{"formula": "ilmenite silver metaantimonate", "xc": "DD-RSH-CAM with spin-orbit coupling", "theoretical excess of the least direct gap over the band gap by DD-RSH-CAM [eV]": 0.03}
{"formula": "cubic cesium trichlorostannate", "sg": "Pm-3m", "xc": "DD-RSH-CAM with spin-orbit coupling", "theoretical excess of the least direct gap over the band gap by DD-RSH-CAM [eV]": 0.00}